silicon at the Σ7 (321)[1̄11] symmetric tilt grain boundary in body-centered cubic molybdenum (A = 0.93 nm² per solute) was studied in DFT-r2SCAN (remark: this method missed its lab check), where its segregation energy at the most stable site, relative to a substitutional site in bulk Mo (negative = favorable segregation) equals -1.01 eV.